Computed values

CaPtLi2 (P4/mmm) was studied in rev-vdW-DF2, where its N(E) within ~0.2 eV of E<sub>F</sub> equals 0.325 states/eV per atom.

Rb3Li2I5 (Immm) was studied in r²SCAN, where its atomic volume equals 38.8 Å^3/atom.